Simulation summary

1. hydroxylated monoclinic HfO2(-111), with 2.3 terminal OH, 2.3 bridging OH and 2.3 H2O per nm², In atom (in C2H6In; bonded to 2 C, and to 2 O of the surface) of the adsorbed product of the step O-H* + InMe3 → O-InMe2* + CH4, coverage 0.76 per nm²: HSE06 ΔSCF on r2SCAN+rVV10 geometries (remark: its lab check passed, but had no case like this; its calibration, in a metal, may not carry over; the product may have lower forms) core-level In 3d5/2 binding energy (from the vacuum level of the adsorbate-free surface, calibrated to one measured line) 449.48 eV
2. bare Si0.5Ge0.5(100) slab with surface dimers buckled in a p(2 × 2) pattern, In atom (in CH3In; bonded to C, and to Si and Ge of the surface) of reacted InMe3 (split into CH3In (on Ge and Si), CH3 (on Ge) and CH3 (on Si)), coverage 0.82 per nm²: PBEsol ΔSCF on r2SCAN+rVV10 geometries (remark: its lab check passed, but had no case like this; one random arrangement of the alloy; its calibration, in a metal, may not carry over; other products may be lower) core-level In 3d5/2 binding energy (from the vacuum level of the adsorbate-free surface, calibrated to one measured line) 449.21 eV
3. hydroxylated bixbyite In2O3(111) surface with 3.4 bridging OH groups per nm², surface In atom (bonded to 5 O; 1.5 Å below the adsorbate-free surface's top heavy atom) beside the adsorbed product of the step O-H* + InMe3 → O-InMe2* + CH4, coverage 0.56 per nm²: HSE06 ΔSCF on r2SCAN+rVV10 geometries (remark: its lab check passed, but had no case like this; its calibration, in a metal, may not carry over; the product may have lower forms) core-level In 3d5/2 binding energy (from the vacuum level of the adsorbate-free surface, calibrated to one measured line) 448.80 eV